Calculated properties

L21 AlVFe2; DFT (r2SCAN) (remark: without LO-TO splitting); highest phonon wavenumber at q = 0 (without LO–TO splitting): 394 cm^-1
SnMgAsP (I2_12_12_1); r2SCAN+rVV10 and r2SCAN; single-crystal elastic constant C44: 37.7 GPa; single-crystal elastic constant C55: 37.9 GPa; single-crystal elastic constant C66: 34.5 GPa
Cu2CdSiSeS3 (Cm); DFT (r2SCAN); maximum longitudinal piezoelectric stress coefficient: 0.33 C/m2; maximum longitudinal piezoelectric strain coefficient: 3.9 pC/N; maximum shear piezoelectric charge constant: 7.8 pC/N; hydrostatic d coefficient magnitude: 0.6 pC/N; longitudinal piezoelectric g constant maximised over direction: 44.5 mV m/N; maximum thickness-mode electromechanical coupling coefficient k_t²: 0.9 %
Pt3NiLa2Si4 (P-4m2); DFT (r2SCAN); median phonon energy weighted by contribution to the resistivity at 77 K: 7.9 meV